DFT results

With PBEsol, we obtain for tetragonal NaHg₄As₃ (space group P4/mmm, tetragonal) (remark: doubtful: it relaxed to a cell whose proportions differ from the given one's by over 8%) a theoretical band gap E_g of 0.00 eV.